Computed values

r²SCAN gives RbY(SeO4)2 [P-3m1, No. 164] a n(O 2p) per atom summed over filled states of 4.9 and an O 2p-band center vs. VBM (occupied states) of -1.91 eV.
r2SCAN+rVV10 predicts that C22H18Cl4O4 [C2/m, No. 12] has a n(Cl 3p) per atom summed over filled states of 5.0 and a Cl 3p-band center vs. VBM (occupied states) of -4.20 eV.
r2SCAN+rVV10 predicts that K8I3BrCl4 [R-3m] has a n(K 3p) per atom summed over filled states of 6.0, a K 3p-band center vs. VBM (occupied states) of -12.18 eV, a n(I 5p) per atom summed over filled states of 5.7, an I 5p-band center vs. VBM (occupied states) of -0.59 eV, a n(Br 4p) per atom summed over filled states of 5.8 and a Br 4p-band center vs. VBM (occupied states) of -0.99 eV.
r²SCAN gives Ca3Mg2Ag [Cmmm] a n(Ag 4d) per atom summed over filled states of 9.9 and an occupied Ag 4d band centre relative to E_F of -4.77 eV.
r²SCAN gives LaPdAu2Zn2 [Cmmm, No. 65] a n(Au 5d) per atom summed over filled states of 9.6, an occupied Au 5d band centre relative to E_F of -5.09 eV, a n(Zn 3d) per atom summed over filled states of 10 and an occupied Zn 3d band centre relative to E_F of -7.58 eV.
r²SCAN predicts that Ho2Pd2Pb [P4/mbm, No. 127] has a n(Pb 6p) per atom summed over filled states of 2.8 and an occupied Pb 6p band centre relative to E_F of -2.60 eV.
r²SCAN predicts that Mg2IrCu [Fm-3m] has a n(Ir 5d) per atom summed over filled states of 8.8, an occupied Ir 5d band centre relative to E_F of -2.21 eV, a n(Cu 3d) per atom summed over filled states of 9.8 and an occupied Cu 3d band centre relative to E_F of -3.05 eV.
r2SCAN+rVV10 gives K4Au6S5 [P-62c, No. 190] a n(K 3p) per atom summed over filled states of 6.0, a K 3p-band center vs. VBM (occupied states) of -13.31 eV, a n(Au 5d) per atom summed over filled states of 9.6, an Au 5d-band center vs. VBM (occupied states) of -3.09 eV, a n(S 3p) per atom summed over filled states of 4.9 and a S 3p-band center vs. VBM (occupied states) of -2.68 eV.
r²SCAN predicts that FeRuIr2 [I4/mmm, No. 139] has a n(Fe 3d) per atom summed over filled states of 6.5, an occupied Fe 3d band centre relative to E_F of -3.37 eV, a n(Ru 4d) per atom summed over filled states of 7.3, an occupied Ru 4d band centre relative to E_F of -3.08 eV, a n(Ir 5d) per atom summed over filled states of 7.9 and an occupied Ir 5d band centre relative to E_F of -3.58 eV.
r2SCAN+U predicts that Ni2MnGeO6 [R3] has a n(Ge 4p) per atom summed over filled states of 0.9, a Ge 4p-band center vs. VBM (occupied states) of -5.85 eV, a n(O 2p) per atom summed over filled states of 5.1 and an O 2p-band center vs. VBM (occupied states) of -3.75 eV.
r²SCAN gives Ti3Rh4Au [R-3m] a n(Ti 3d) per atom summed over filled states of 2.7, an occupied Ti 3d band centre relative to E_F of -2.94 eV, a n(Rh 4d) per atom summed over filled states of 8.3, an occupied Rh 4d band centre relative to E_F of -3.31 eV, a n(Au 5d) per atom summed over filled states of 9.6 and an occupied Au 5d band centre relative to E_F of -5.20 eV.
r²SCAN predicts that TaMoCo4 [P-3m1, No. 164] has a n(Ta 5d) per atom summed over filled states of 4.2, an occupied Ta 5d band centre relative to E_F of -2.48 eV, a n(Mo 4d) per atom summed over filled states of 5.4, an occupied Mo 4d band centre relative to E_F of -2.48 eV, a n(Co 3d) per atom summed over filled states of 7.7 and an occupied Co 3d band centre relative to E_F of -2.86 eV.
r2SCAN+rVV10 gives C3H10Cd2N2Se2 [Cmc21, No. 36] a n(C 2p) per atom summed over filled states of 2.9, a C 2p-band center vs. VBM (occupied states) of -5.74 eV, a n(Se 4p) per atom summed over filled states of 5.2 and a Se 4p-band center vs. VBM (occupied states) of -1.18 eV.
r²SCAN predicts that Ba4InGe3 [Pmm2, No. 25] has a n(Ba 5p) per atom summed over filled states of 6.0, an occupied Ba 5p band centre relative to E_F of -14.09 eV, a n(In 5s) per atom summed over filled states of 1.5, an occupied In 5s band centre relative to E_F of -5.16 eV, a n(In 5p) per atom summed over filled states of 2.7 and an occupied In 5p band centre relative to E_F of -1.72 eV.
r²SCAN predicts that Ti3MoCo2 [P4/mmm, No. 123] has a n(Ti 3d) per atom summed over filled states of 2.9, an occupied Ti 3d band centre relative to E_F of -2.01 eV, a n(Mo 4d) per atom summed over filled states of 5.6, an occupied Mo 4d band centre relative to E_F of -1.93 eV, a n(Co 3d) per atom summed over filled states of 7.8 and an occupied Co 3d band centre relative to E_F of -2.44 eV.
r²SCAN gives Ti3CoN [Cmcm, No. 63] a n(Ti 3d) per atom summed over filled states of 2.8, an occupied Ti 3d band centre relative to E_F of -2.05 eV, a n(Co 3d) per atom summed over filled states of 7.8, an occupied Co 3d band centre relative to E_F of -2.20 eV, a n(N 2p) per atom summed over filled states of 4.2 and an occupied N 2p band centre relative to E_F of -5.16 eV.
r²SCAN predicts that BiBO3 [P2/c, No. 13] has a n(Bi 6s) per atom summed over filled states of 1.8, a Bi 6s-band center vs. VBM (occupied states) of -8.92 eV, a n(Bi 6p) per atom summed over filled states of 1.3, a Bi 6p-band center vs. VBM (occupied states) of -4.92 eV, a n(B 2p) per atom summed over filled states of 1.0 and a B 2p-band center vs. VBM (occupied states) of -5.35 eV.
r²SCAN gives FrRb2Ga9 [I-4m2, No. 119] a n(Rb 4p) per atom summed over filled states of 6.0, a Rb 4p-band center vs. VBM (occupied states) of -12.78 eV, a n(Ga 4s) per atom summed over filled states of 1.1, a Ga 4s-band center vs. VBM (occupied states) of -6.17 eV, a n(Ga 4p) per atom summed over filled states of 2.2 and a Ga 4p-band center vs. VBM (occupied states) of -3.04 eV.
r²SCAN gives Y5Pd2Ga4 [Pbam, No. 55] a n(Ga 4p) per atom summed over filled states of 2.3 and an occupied Ga 4p band centre relative to E_F of -1.99 eV.
r²SCAN predicts that Ca3Al2Sn4 [C2/m, No. 12] has a n(Al 3p) per atom summed over filled states of 2.2, an occupied Al 3p band centre relative to E_F of -4.14 eV, a n(Sn 5s) per atom summed over filled states of 1.5, an occupied Sn 5s band centre relative to E_F of -7.59 eV, a n(Sn 5p) per atom summed over filled states of 3.4 and an occupied Sn 5p band centre relative to E_F of -2.64 eV.
r2SCAN+rVV10 gives C13H8Br2INO [P-1, No. 2] a n(C 2p) per atom summed over filled states of 2.7, a C 2p-band center vs. VBM (occupied states) of -5.23 eV, a n(H 1s) per atom summed over filled states of 0.7, a H 1s-band center vs. VBM (occupied states) of -6.42 eV, a n(O 2p) per atom summed over filled states of 4.6 and an O 2p-band center vs. VBM (occupied states) of -5.12 eV.
r2SCAN+U gives NaPbVF6 [P-31c, No. 163] a n(Pb 6s) per atom summed over filled states of 1.9, a Pb 6s-band center vs. VBM (occupied states) of -6.23 eV, a n(Pb 6p) per atom summed over filled states of 0.6, a Pb 6p-band center vs. VBM (occupied states) of -5.49 eV, a n(V 3d) per atom summed over filled states of 2.9 and a V 3d-band center vs. VBM (occupied states) of -2.41 eV.
r²SCAN gives Ti5MoFe4 [P4/mmm, No. 123] a n(Ti 3d) per atom summed over filled states of 2.9, an occupied Ti 3d band centre relative to E_F of -2.20 eV, a n(Mo 4d) per atom summed over filled states of 5.5, an occupied Mo 4d band centre relative to E_F of -2.07 eV, a n(Fe 3d) per atom summed over filled states of 7.0 and an occupied Fe 3d band centre relative to E_F of -1.91 eV.
r²SCAN gives BaAuSF [Cmme, No. 67] a n(F 2p) per atom summed over filled states of 5.7 and a F 2p-band center vs. VBM (occupied states) of -5.23 eV.